First-principles data

Calculations on hexagonal Mg4TeSe3 in P-6m2 with DFT-r2SCAN yield a formation energy per atom of -1.3 eV/atom. Calculations on hexagonal La4Be63Si4 in P-6 with DFT-r2SCAN yield a formation energy per atom of -0.1 eV/atom. With DFT-r2SCAN, we obtain for tetragonal Co12Zn3InN3 in P4mm a formation energy per atom of 0.0 eV/atom. With DFT-r2SCAN, we obtain for rhombohedral Y3IrPd3 in R-3 a formation energy per atom of -0.9 eV/atom.